r²SCAN+rVV10 run on Ga₃Rh₂As₄ in P4̄m2, non-spin-polarized finished: calculated density = 6.43 g cm⁻³, cohesive energy per atom = 3.94 eV atom⁻¹, DOS at EF = 0.573 per eV per atom
r²SCAN+U run on VHgNaO₄ in Imma finished: net spin moment = 0.00 μ_B/atom